zircon-type ZrSiO4, silicon vacancy, total spin moment of 2 μB in the 0 charge state and 1 μB in the -1 charge state by hybrid DFT (HSE06) (remark: the same atoms are lower as another defect; such barriers missed their lab check, and real ones can be far lower) -> Marcus barrier for electron capture in charge state 0 1.26 eV, hole capture barrier E_b (classical, CCD, initial charge state q = -1) 0.28 eV, non-radiative hole-capture barrier by Marcus theory, starting from charge state -1 0.11 eV
ordered Hf0.5Zr0.5O2 in Pc, #7, antimony dopant on a hafnium site, net magnetization 1 μB (q = -2), 0 μB (q = -3), metastable geometry for q = -2 by DD-r2SCAN (remark: one charge is never the lowest (negative U); the same atoms are lower as another defect; such barriers missed their lab check, and real ones can be far lower) -> Marcus barrier for electron capture in charge state -2 0.03 eV